First-principles data

DFT-r2SCAN run on diffusion of P along the boundary of a Σ7 (321)[-111] symmetric tilt bicrystal of fcc Ir (remark: this method missed its lab check) finished: energy of substitutional P above the most favourable P configuration there = 0.00 eV, relative stability of the P_Ir–V_Ir pair (energy above the most stable P state there) = 0.90 eV, interstitial or interstitialcy P defect energy, with the most stable P state there as zero = 0.08 eV